{"compound": "orthorhombic CdZn₂HgSTe₃", "space_group": "Amm2, orthorhombic", "method": "Stillinger-Weber (force field)", "Voigt–Reuss–Hill shear modulus [GPa]": 21.76, "E_Hill [GPa]": 57.89, "highest phonon frequency at q = 0 for the cell used in the calculation [cm^-1]": 399.2, "mixing energy relative to CdHg₃STe₃ and CdZn₃STe₃ in the Amm2 structure [meV/atom]": 8.205, "Poisson's ratio (Hill)": 0.330, "speed of sound (longitudinal, polycrystalline) [km s⁻¹]": 3.707}
{"compound": "orthorhombic CsLiBr₂", "space_group": "Immm, orthorhombic", "method": "PBEsol", "Voigt–Reuss–Hill shear modulus [GPa]": 6.90, "E_Hill [GPa]": 18.10, "speed of sound (longitudinal, polycrystalline) [km s⁻¹]": 2.588}
{"compound": "tetragonal Rh₃PtAl₄", "space_group": "P4/mmm, tetragonal", "method": "PET-MAD-S 1.6 (machine-learned potential)", "remark": "doubtful: it relaxed to a cell whose proportions differ from the given one's by over 8%", "Voigt–Reuss–Hill shear modulus [GPa]": 75.09, "E_Hill [GPa]": 196.7, "C11 [GPa]": 226.5, "C12 [GPa]": 148.8, "C13 [GPa]": 141.5, "C33 [GPa]": 236.4}
{"compound": "orthorhombic Pd₅Ag₃", "space_group": "Cmmm, orthorhombic", "method": "PET-MAD-S 1.6 (machine-learned potential)", "Voigt–Reuss–Hill shear modulus [GPa]": 45.01, "E_Hill [GPa]": 122.0, "Poisson's ratio (Hill)": 0.355, "speed of sound (longitudinal, polycrystalline) [km s⁻¹]": 4.214, "transverse wave speed cT in a polycrystalline solid [km s⁻¹]": 1.998, "θD from elastic constants [K]": 267.0}
{"compound": "rhombohedral Ba₂La₂CoTe₂O₁₂", "space_group": "R3̄, rhombohedral", "method": "r²SCAN", "Voigt–Reuss–Hill shear modulus [GPa]": 51.50, "E_Hill [GPa]": 133.4, "C11 [GPa]": 200.3, "C12 [GPa]": 94.03, "C13 [GPa]": 61.52, "C33 [GPa]": 156.6}
{"compound": "Na2PdCl6", "space_group": "R-3", "method": "rVV10", "Voigt–Reuss–Hill shear modulus [GPa]": 9.78, "E_Hill [GPa]": 25.50, "C11 [GPa]": 40.24, "C12 [GPa]": 16.95, "C13 [GPa]": 14.70}
{"compound": "rhombohedral Zn₂TiSnO₆", "space_group": "R3, rhombohedral", "method": "optPBE-vdW", "Voigt–Reuss–Hill shear modulus [GPa]": 76.84, "E_Hill [GPa]": 200.2, "Poisson's ratio (Hill)": 0.303, "speed of sound (longitudinal, polycrystalline) [km s⁻¹]": 6.832, "transverse wave speed cT in a polycrystalline solid [km s⁻¹]": 3.632, "θD from elastic constants [K]": 539.9}
{"compound": "hexagonal MoPt₃Pd₃", "space_group": "P6₃/m, hexagonal", "method": "PET-OMAD-S (machine-learned potential)", "Voigt–Reuss–Hill shear modulus [GPa]": 75.25, "E_Hill [GPa]": 204.9, "C11 [GPa]": 356.1, "C12 [GPa]": 201.2, "C13 [GPa]": 175.0, "C33 [GPa]": 403.0}
{"compound": "monoclinic Rb₂KNaCu₂As₂", "space_group": "Pm, monoclinic", "method": "r²SCAN", "Voigt–Reuss–Hill shear modulus [GPa]": 8.10, "E_Hill [GPa]": 21.45, "highest phonon frequency at q = 0 for the cell used in the calculation [cm^-1]": 279.6, "mixing energy relative to RbKCuAs and RbNaCuAs in the Ama2 structure [meV/atom]": -4.639, "Poisson's ratio (Hill)": 0.325, "speed of sound (longitudinal, polycrystalline) [km s⁻¹]": 2.891}
{"compound": "monoclinic Mn₃FeB₃C", "space_group": "Pm, monoclinic", "method": "MACE-MPA-0 (machine-learned potential)", "Voigt–Reuss–Hill shear modulus [GPa]": 155.3, "E_Hill [GPa]": 380.5, "highest phonon frequency at q = 0 for the cell used in the calculation [cm^-1]": 717.2, "Poisson's ratio (Hill)": 0.225, "speed of sound (longitudinal, polycrystalline) [km s⁻¹]": 7.784, "transverse wave speed cT in a polycrystalline solid [km s⁻¹]": 4.638}
{"compound": "tetragonal TiIr₂Ga", "space_group": "I4/mmm, tetragonal", "method": "PET-MAD-S 1.6 (machine-learned potential)", "Voigt–Reuss–Hill shear modulus [GPa]": 110.9, "E_Hill [GPa]": 284.6, "C11 [GPa]": 346.1, "C12 [GPa]": 166.0, "C13 [GPa]": 154.4, "C33 [GPa]": 331.9}
{"compound": "TiRhAs", "space_group": "F-43m", "method": "PBEsol", "Voigt–Reuss–Hill shear modulus [GPa]": 60.06, "E_Hill [GPa]": 161.5, "C11 [GPa]": 230.0, "C12 [GPa]": 145.1, "C44 [GPa]": 75.79, "Poisson's ratio (Hill)": 0.345}